At the HSE06, with a whole hole level, TaLi2N2F (No. 59) (element: N, hole: whole) shows a first-inflection energy of the nitrogen K absorption edge with the HSE06 hybrid functional of 396.9 eV, a photon energy of the first N K-edge NEXAFS peak at the HSE06 level of 397.65 eV, a X-ray absorption cross-section at the first maximum of the nitrogen K edge calculated with HSE06 of 1.143 Mb and an energy of the strongest N K-edge peak (HSE06) of 403.0 eV.